Computed values

- Sc₄Ru₇As₆ (#229), He at an interstitial site: DFT-r2SCAN change of the cell's net moment with one He atom added -0.01 μB
- TaRu₄Al₄ (#65): DFT-r2SCAN density 9.13 g/cm³, energy above competing phases -1 meV/atom, states at Fermi level 0.21 per eV per atom
- Hf2OsC (R-3m), (10-14) surface: DFT-r2SCAN surface energy 1.70 J/m2
- GeSi₂O₆ (#15): r2SCAN+rVV10, averaged at 300 K mean hole mass 2.82 mₑ
- Cd₂Ga₂Te₅ (#5): r2SCAN+rVV10 formation energy -0.44 eV/atom
- Zn₃RuW₄O₁₆ (#13), (010) surface, on: cation: r2SCAN+U adsorption energy of CO on a metal or metalloid ion -2.73 eV, adsorption energy of H2O on a metal or metalloid ion -1.39 eV, adsorption energy of CO on a metal or metalloid ion less that of H2O -1.33 eV
- LiUO3Br (Imma): DFT-HSE06 calculated band gap 2.89 eV
- NaSrPaZrO₆ (#2): DFT-HSE06 calculated band gap 5.31 eV